Calculated properties

DFT-r2SCAN run on HfSi, (100)-oriented film, thickness ≈ 10 Å, Pt substituted for the outermost Hf finished: WF = 4.90 eV
PET-OMat-S (machine-learned potential) run on BiSbTeSe2, isolated sheet finished: mixing energy relative to isostructural BiSbTe3 and BiSbSe3 sheets = 12.38 meV atom⁻¹
DFT-PBEsol run on Ge2SiN4 (R3m, No. 160) finished: unit cell dimension a = 5.709 angstrom, unit-cell edge length c = 13.97 angstrom
DFT-HSE06 run on GeSi2 (P3m1), As substituting for Si (next to 4 Si), 1 in 16 (remark: doubtful) finished: net spin magnetic moment per cell = 0.500 Bohr magnetons, largest local spin magnetic moment μ_spin = 0.005 Bohr magnetons
DFT-PBEsol run on ZrTa2C3 (P21/m, No. 11), (100) surface plane, 16.6 Å slab finished: E_surf = 3.47 J/m^2
DFT-PBE run on ZnSnBi2 (R3m, No. 160), neutral antisite tin on the bismuth sublattice (next to 1 Sn and 3 Zn), supercell size: 28 atoms finished: density of states N(E) averaged over approximately EF ± 0.4 eV = 0.254 states/eV per atom
DFT-PBEsol run on Cd2SeTe (P3m1, No. 156), (11-20) surface plane, 11.0 Å slab finished: ionization energy = 5.42 eV
SevenNet-l3i5 (machine-learned potential) run on Hf2GeSiO8 (I-4) finished: bulk elastic modulus = 226 GPa